Computed values

| Crystal | Space group | Case | Theory | Remark | Result |
|---|---|---|---|---|---|
| TeOSe | #11 | neutral Te-site vacancy (V_{Te}), 24 atoms/cell | HSE06+D3(BJ) | - | computed widest gap in the density of states around E_F 1.295 eV; computed gap between the highest occupied and lowest unoccupied levels 1.295 eV |
| YLuCu4O8 | I-4 | - | r²SCAN | - | D_calc 7.153 g/cm3; mean distance to the closest neighbouring atom 1.944 Å; lattice parameter a 5.607 Å; lattice constant c 9.540 Å; mean separation ⟨d⟩ between lutetium and its 8 closest neighbors 2.339 Å; mean separation ⟨d⟩ between yttrium and its 8 closest neighbors 2.372 Å |
| InTa3 | - | (110) slab, ~7 Å thick, outermost In replaced by Pb | LDA | - | E_vac − E_F 4.74 eV |
| CoLaAs2 | #129 | - | HSE06 | - | net magnetic moment μ 0.19 μB per atom |
| ZnHf2C | #166 | (11-20) face, 9.7 Å slab | PBEsol | - | mean density of states in a window of roughly ±0.2 eV centred on E_F 0.668 states/eV per atom |
| PdPtTe2Se2 | #14 | Cl substitutional on Se (Cl_{Se}), substituted fraction x = 1/8 | r²SCAN+rVV10 | doubtful | ΔE_sub -0.44 eV |
| Co2Ti2Y | #139 | (100) face, 16.4 Å slab | PBEsol | - | surface energy per unit area 2.01 J/m2 |
| SnCoTi4 | #124 | (101) face, 8.0 Å slab | PBEsol | - | computed band-gap energy 0.00 eV |